Within HSE03, cubic B4Sb3As [P-43m] (remark: doubtful: it includes the strain energy of another functional's geometry) is found to have an E_mix (ref. BAs and BSb, both F-43m) of 44.75 meV/atom.